Simulation summary

Q: What does harmonic transition-state theory on r2SCAN+rVV10//rev-vdW-DF2 give for the reaction Zn(C2H5)(hfac)* → Zn(hfac)* + C2H5* on Cu(111) (hfac: hexafluoroacetylacetonate) (remark: the same calculation in rev-vdW-DF2 missed its lab check on barriers)?
A: The log10 k_fwd (s⁻¹) at 200 °C is 9.5, the log10 k_fwd (s⁻¹) at 300 °C is 9.9, the log10 k_fwd (s⁻¹) at 400 °C is 10.2, the log10(k_rev/s⁻¹) at 300 °C, per site at unit coverages is 10.3 and the log10 of the reactive uptake coefficient per gas-surface collision at T = 300 °C is 0.0.

Q: What does harmonic transition-state theory on RPBE//rev-vdW-DF2 give for the reaction MoHO2I* + H* → MoO2I* + H2* on Mo(110) (remark: only an estimate, as no saddle converged)?
A: The log10 of the forward rate constant in s⁻¹ at 200 °C, per site at unit coverages is 1.6, the log10 of the forward rate constant in s⁻¹ at 300 °C, per site at unit coverages is 3.9 and the log10 of the forward rate constant in s⁻¹ at 400 °C, per site at unit coverages is 5.6.

Q: What does harmonic transition-state theory on rev-vdW-DF2 give for the dissociation of adsorbed AlHF₂ into adsorbed AlF₂ and H on Ru(0001) (remark: this method missed its lab check on barriers)?
A: The log10 k_fwd (s⁻¹) at 200 °C is 13.0, the log10 k_fwd (s⁻¹) at 300 °C is 13.1, the log10 k_fwd (s⁻¹) at 400 °C is 13.1, the log10(k_rev/s⁻¹) at 300 °C, per site at unit coverages is 12.6 and the log10 of the reactive uptake coefficient per gas-surface collision at T = 300 °C is 0.0.

Task: estimate the harmonic transition-state theory on rev-vdW-DF2 result for bond scission in SiICH₃* yielding SiCH₃* + I* on Si-terminated TiSi(210) (axes chosen so that b < c < a) (remark: this method missed its lab check on barriers).
Answer: log10 k_fwd (s⁻¹) at 200 °C 10.9, log10 k_fwd (s⁻¹) at 300 °C 11.2, log10 k_fwd (s⁻¹) at 400 °C 11.4 and log10(k_rev/s⁻¹) at 300 °C, per site at unit coverages 12.5

Q: What does harmonic transition-state theory on optB88-vdW//rev-vdW-DF2 give for the reaction Al(CH₃)Cl(a) → Al(CH₃)(a) + Cl(a) on Al-terminated γ-TiAl(110) (remark: the same calculation in rev-vdW-DF2 missed its lab check on barriers)?
A: The log10 k_fwd (s⁻¹) at 200 °C is 11.1, the log10 k_fwd (s⁻¹) at 300 °C is 11.4, the log10 k_fwd (s⁻¹) at 400 °C is 11.6 and the log10(k_rev/s⁻¹) at 300 °C, per site at unit coverages is 12.1.

Task: estimate the harmonic transition-state theory on r2SCAN+rVV10//rev-vdW-DF2 result for SiH₃Cl* → SiH₃* + Cl* on Co/Si-terminated CoSi₂(110) (remark: the same calculation in rev-vdW-DF2 missed its lab check on barriers; it probably has a faster way to split).
Answer: log10 k_fwd (s⁻¹) at 200 °C 8.3, log10 k_fwd (s⁻¹) at 300 °C 9.1, log10 k_fwd (s⁻¹) at 400 °C 9.6, log10(k_rev/s⁻¹) at 300 °C, per site at unit coverages 0.0 and log10 of the reactive uptake coefficient per gas-surface collision at T = 300 °C -2.2

Q: What does harmonic transition-state theory on rev-vdW-DF2 give for the reaction Ti(N(CH3)2)2* → Ti(CH3NCH2)(N(CH3)2)* + H* on Al-terminated Al3Ti(110) (remark: this method missed its lab check on barriers; the barrier may be too low, as DFT didn't follow the whole path)?
A: The log10 k_fwd (s⁻¹) at 200 °C is 9.0, the log10 k_fwd (s⁻¹) at 300 °C is 9.5 and the log10 k_fwd (s⁻¹) at 400 °C is 10.0.

Q: What does harmonic transition-state theory on r2SCAN+rVV10//rev-vdW-DF2 give for the reaction Ni(cyclo[CCHCHCHCH])(Cp)* → Ni(Cp)* + cyclo[CCHCHCHCH]* on Ni-terminated δ-Ni2Si(100) (axes b < a < c) (remark: the same calculation in rev-vdW-DF2 missed its lab check on barriers)?
A: The log10 k_fwd (s⁻¹) at 200 °C is 7.2, the log10 k_fwd (s⁻¹) at 300 °C is 8.2, the log10 k_fwd (s⁻¹) at 400 °C is 8.9 and the log10(k_rev/s⁻¹) at 300 °C, per site at unit coverages is 13.0.